First-principles data

r²SCAN gives Al3BN4 [P-43m] (at 6 GPa) (remark: without LO-TO splitting) a top zone-centre optical mode of 805 cm^-1.